[DFT (r2SCAN)] Bi2PdNpO8 (C2/m, No. 12): nearest neighbours (Np–O) = 1.84 Å, nearest neighbours (Pd–O) = 1.99 Å, nearest neighbours (Bi–O) = 2.24 Å